1. Mg2LaPd2 [#69]: optB88-vdW density of states within about 0.4 eV of the Fermi level 0.529 states/eV per atom